[transition-state theory on optB88-vdW//r2SCAN+rVV10 (no better than guessing on published processes)] bare TiN(100) versus amorphous SiO2 with 4.1 OH per nm², initial uptake of bis(tert-butylimido)bis(dimethylamido)molybdenum after the inhibitor butanethiol (100 Pa; a full layer wherever it stays), P_prec = 10 Pa (remark: r2SCAN+rVV10 missed its lab check on sticking probabilities; first steps on ideal surfaces, not a film's selectivity; one patch of a glass that a learned potential made; the slab has a lower form; this approach missed its lab check on selectivity; uptake on SiO2 may be too high; uptake on TiN(100) is rough): orders of magnitude in uptake-rate ratio, TiN(100) over SiO2, at 150 °C = -74.7, orders of magnitude in uptake-rate ratio, TiN(100) over SiO2, at 250 °C = -62.5, orders of magnitude in uptake-rate ratio, TiN(100) over SiO2, at 350 °C = -54.3